Formula & Symmetry & Method & Result \\
\hline
CoPt$_{2}$ & P$\bar{3}$m1 & r2SCAN meta-GGA & single-crystal elastic constant C11 436 GPa; single-crystal elastic constant C12 168 GPa; single-crystal elastic constant C13 144 GPa; single-crystal elastic constant C33 339 GPa; single-crystal elastic constant C44 57.6 GPa; single-crystal elastic constant C14 -14.3 GPa \\
C24H34CoN2O10 & P-1 & r²SCAN+rVV10 & single-crystal elastic constant C45 6.3 GPa; single-crystal elastic constant C46 7.5 GPa; single-crystal elastic constant C56 4.5 GPa \\
Ir$_{4}$CuGa$_{3}$ & I4/mmm & r2SCAN meta-GGA & single-crystal elastic constant C11 399 GPa; single-crystal elastic constant C12 160 GPa; single-crystal elastic constant C13 195 GPa; single-crystal elastic constant C33 362 GPa; single-crystal elastic constant C44 116 GPa; single-crystal elastic constant C66 81.6 GPa \\
LiC$_{5}$H$_{3}$O$_{2}$N$_{4}$·2H$_{2}$O & P1 & r²SCAN+rVV10 & single-crystal elastic constant C24 -0.6 GPa; single-crystal elastic constant C25 -2.5 GPa; single-crystal elastic constant C26 -26.9 GPa; single-crystal elastic constant C34 -7.0 GPa; single-crystal elastic constant C35 -19.3 GPa; single-crystal elastic constant C36 -2.2 GPa \\
TiFeIrGa & F$\bar{4}$3m & r2SCAN meta-GGA & single-crystal elastic constant C11 336 GPa; single-crystal elastic constant C12 133 GPa; single-crystal elastic constant C44 135 GPa \\
C$_{2}$H$_{12}$BI$_{3}$N$_{2}$ & P2$_{1}$/m & r²SCAN+rVV10 & single-crystal elastic constant C11 15.9 GPa; single-crystal elastic constant C12 4.8 GPa; single-crystal elastic constant C13 8.3 GPa; single-crystal elastic constant C22 26.6 GPa; single-crystal elastic constant C23 5.3 GPa; single-crystal elastic constant C33 24.9 GPa \\
TiF$_{3}$ & Cmmm & r²SCAN+U & single-crystal elastic constant C44 19.9 GPa; single-crystal elastic constant C55 9.5 GPa; single-crystal elastic constant C66 108 GPa \\
Sr$_{2}$Au$_{2}$Ga & C2/c & r2SCAN meta-GGA & single-crystal elastic constant C44 18.7 GPa; single-crystal elastic constant C55 20.9 GPa; single-crystal elastic constant C66 15.9 GPa; single-crystal elastic constant C15 -5.0 GPa; single-crystal elastic constant C25 0.2 GPa; single-crystal elastic constant C35 -2.4 GPa \\
Sc$_{3}$Pd$_{2}$Al$_{7}$ & R$\bar{3}$m & r2SCAN meta-GGA & single-crystal elastic constant C11 196 GPa; single-crystal elastic constant C12 56.6 GPa; single-crystal elastic constant C13 60.9 GPa; single-crystal elastic constant C33 230 GPa; single-crystal elastic constant C44 67.5 GPa; single-crystal elastic constant C14 -4.0 GPa \\
MgZnGaAl2 & I4mm & r2SCAN meta-GGA & single-crystal elastic constant C11 140 GPa; single-crystal elastic constant C12 45.4 GPa; single-crystal elastic constant C13 22.4 GPa; single-crystal elastic constant C33 193 GPa; single-crystal elastic constant C44 40.9 GPa; single-crystal elastic constant C66 20.6 GPa \\
V$_{2}$O$_{5}$ & C2/m & r2SCAN meta-GGA & single-crystal elastic constant C44 25.9 GPa; single-crystal elastic constant C55 35.0 GPa; single-crystal elastic constant C66 49.1 GPa; single-crystal elastic constant C15 8.7 GPa; single-crystal elastic constant C25 -3.1 GPa; single-crystal elastic constant C35 -3.4 GPa \\
C₁₃H₉AgN₄O₃ & #9 & r²SCAN+rVV10 & single-crystal elastic constant C46 5.6 GPa \\